crystal; symmetry; case; functional; remark; result
Hf3Zr4VN8; #166; neutral vacancy on the N sublattice (v_N) (next to 3 Hf and 3 Zr), 32-atom cell; HSE12; -; "net spin magnetization integrated over the cell 3.81 μB; maximum local spin moment 2.185 μB"
SrAgCrSe3; P21/m; neutral Cr vacancy, 24-atom cell; MVS; doubtful: the moment doesn't fit the electron count, so bands are partly filled on this k-mesh; "net spin magnetization integrated over the cell 6.854 μB; maximum local spin moment 3.266 μB"
GaSe; P-6m2; B substituting for Se (site 1 of 2), 1 in 16; r2SCAN+D3(BJ); doubtful; net spin magnetization integrated over the cell 1 μB
Cd6S4SeTe; #146; neutral vacancy on the Cd sublattice (V_Cd) (next to 4 S), 24-atom cell; PBEsol; doubtful; "net spin magnetization integrated over the cell 0.257 μB; maximum local spin moment 0.034 μB"
CrPO5; #9; neutral vacancy on the O sublattice (V_O) (site 2 of 5), 28-atom cell; r2SCAN; -; "net spin magnetization integrated over the cell 6 μB; maximum local spin moment 2.392 μB"
Na2ZnGeO4; Pc; N substituting for O (site 1 of 4), 1 in 16; LAK; -; "net spin magnetization integrated over the cell 1 μB; maximum local spin moment 0.598 μB"
alpha-gallium(III) oxide; #167; Se dopant on a Ga site (Se_Ga), 1 in 16; PBEsol; -; "net spin magnetization integrated over the cell 1 μB; maximum local spin moment 0.309 μB"
Ba2ZrTiO6; #99; neutral Zr self-interstitial (Zr_i), 30-atom cell; PBEsol+U; doubtful: the moment doesn't fit the electron count, so bands are partly filled on this k-mesh; "net spin magnetization integrated over the cell 1.778 μB; maximum local spin moment 0.839 μB"
RuPdGa2; Fm-3m; Co substituting for Ru, 1 in 8; r2SCAN+rVV10; doubtful; net spin magnetization integrated over the cell 1.304 μB
NiTl2OsO6; #225; Ga dopant on a Ni site (Ga_Ni), 1 in 4; r2SCAN; "not the ground state; doubtful: the moment doesn't fit the electron count, so bands are partly filled on this k-mesh"; "net spin magnetization integrated over the cell 7.219 μB; maximum local spin moment 1.754 μB"
Rb2NaHoF6; Fm-3m; K substituting for Rb, 1 in 6; PBEsol; -; "net spin magnetization integrated over the cell 12 μB; maximum local spin moment 3.866 μB"
Hf4S7Se; -; neutral vacancy on the S sublattice (V_S) (site 2 of 7) in a sheet, 36-atom cell; r2SCAN; doubtful; "net spin magnetization integrated over the cell 0.491 μB; maximum local spin moment 0.062 μB"
modified spinel magnesium orthosilicate; -; Bi dopant on a Mg site (Bi_Mg) (site 1 of 3), 1 in 8; r2SCAN; -; "net spin magnetization integrated over the cell 1 μB; maximum local spin moment 0.183 μB"
CaCl2 (calcium chloride); #136; In dopant on a Ca site (In_Ca), 1 in 8; rMS-RPBEl; -; "net spin magnetization integrated over the cell 1 μB; maximum local spin moment 0.464 μB"
TiSi3O8; #143; B dopant on a Si site (B_Si) (site 2 of 3), 1 in 9; r2SCAN+D3(BJ); -; "net spin magnetization integrated over the cell 1 μB; maximum local spin moment 0.189 μB"
wolframite-type nickel molybdate; -; Pd dopant on a Mo site (Pd_Mo), 1 in 4; HSE06; -; "net spin magnetization integrated over the cell 6 μB; maximum local spin moment 1.629 μB"
SnSi2N4; #9; neutral vacancy on the Sn sublattice (V_Sn), 28-atom cell; LDA; -; "net spin magnetization integrated over the cell 4 μB; maximum local spin moment 0.294 μB"
HgAl2S4; I-4; Ge substituting for Al (site 2 of 2), 1 in 16; r2SCAN; -; "net spin magnetization integrated over the cell 1 μB; maximum local spin moment 0.190 μB"
ScOF (scandium oxyfluoride); #70; neutral vacancy on the F sublattice (V_F), 48-atom cell; PBEsol; -; "net spin magnetization integrated over the cell 1 μB; maximum local spin moment 0.110 μB"
Cd2Zn4S5Se; Pm; Bi substituting for Cd (next to 4 S), 1 in 4; r2SCAN; -; "net spin magnetization integrated over the cell 1 μB; maximum local spin moment 0.286 μB"
InGaSe2; #187; Sn dopant on a Ga site (Sn_Ga) (next to 1 In and 3 Se), 1 in 12; r2SCAN+rVV10; doubtful; "net spin magnetization integrated over the cell 0.333 μB; maximum local spin moment 0.054 μB"
Sr2CrTaO6; #87; neutral vacancy on the O sublattice (V_O) (6-fold site), 30-atom cell; r2SCAN+rVV10; not the ground state; "net spin magnetization integrated over the cell 9 μB; maximum local spin moment 2.777 μB"
ZnInF5; C2/c; neutral In vacancy, 28-atom cell; r2SCAN+D3(BJ); -; "net spin magnetization integrated over the cell 3 μB; maximum local spin moment 0.472 μB"
wolframite-type scandium tantalate; -; Mn dopant on a Ta site (Mn_Ta), 1 in 8; PBEsol; -; "net spin magnetization integrated over the cell 2 μB; maximum local spin moment 1.698 μB"